Calculated properties

| formula | symmetry | functional | absorption of a small sphere in water (400 to 700 nm) [μm²/μm³] | absorption of a small sphere in water (700 to 1350 nm) [μm²/μm³] |
|---|---|---|---|---|
| Zr2AlC | #166 | r²SCAN | 13 | 5.5 |
| Ca3NiIn3Sn2 | #189 | r²SCAN | 16 | 4.1 |
| LaNb2Al4 | #139 | r²SCAN | 13 | 5.4 |
| YMg2Ir | #63 | r²SCAN | 18 | 7.1 |
| Sr2AgGe | Fm-3m | r²SCAN | 18 | 8.3 |
| YRh2Ir3 | #191 | r²SCAN | 13 | 2.9 |
| VPdPt2 | #123 | r²SCAN | 8.2 | 3.3 |
| NiSe2 | #164 | r²SCAN+rVV10 | 19 | 4.6 |